DFT (r2SCAN) gives Ga2Sn3 (R-3c) a density of states at the Fermi energy including spin-orbit interaction of 0.54 per eV per atom.
r²SCAN shifted to the HSE06 gap predicts that monoclinic Li3Y2ScS6 (C2/m, #12) has a long-wavelength limit of the optical refractive index n∞ of 2.35, an ion-clamped dielectric constant of 5.52, a RI at 589 nm of 2.48, a birefringence Δn at long wavelengths of 0.102, a birefringence value (Δn) at λ = 589 nm of 0.129 and a reciprocal dispersive power of 14.
r²SCAN shifted to the HSE06 gap gives orthorhombic TlDy2CuS4 (Cmcm, #63) a long-wavelength limit of the optical refractive index n∞ of 2.57, an ion-clamped dielectric constant of 6.60, a RI at 589 nm of 2.76, a birefringence Δn at long wavelengths of 0.058, a birefringence value (Δn) at λ = 589 nm of 0.069 and an absorption threshold for vertical transitions at α = 1 μm⁻¹ of 2.27 eV.
DFT (r2SCAN) gives tetragonal Fe6CoSi (P4/mmm, #123) a width of the hyperbolic region of 0.00 eV and an average interband ε₂ between 800 and 2500 nm of 38.
GW (G0W0 from r²SCAN) predicts that tetragonal ErBi2O4I (P4/mmm, #123) (remark: 4f levels left out) has a calculated band gap of 2.75 eV.
DFT (r2SCAN) predicts that monoclinic Ba2Rh2Zn3 (C2/m, #12) (remark: metallic, and in good metals electrons carry most of the heat) has a Pugh's ductility index (B/G) of 2.70, a longitudinal acoustic velocity of 3.55 km s⁻¹, a transverse elastic wave velocity vt of 1.77 km s⁻¹, a Debye-averaged speed of sound of 1.98 km s⁻¹, a Debye temperature of 209 K and a minimum lattice thermal conductivity κ_min of 0.49 W m-1 K-1.
DFT (r2SCAN) predicts that monoclinic K2Zn2O3 (C2/m, #12) has a me* of 0.36 m0.
DFT (r2SCAN) predicts that triclinic Ti2ON2 (P1, #1) has a hole effective mass at 3° from [101] of 0.63 m0, a hole effective mass at 7° from [011] of 2.3 m0 and a hole effective mass at 7° from [110] of 6.4 m0.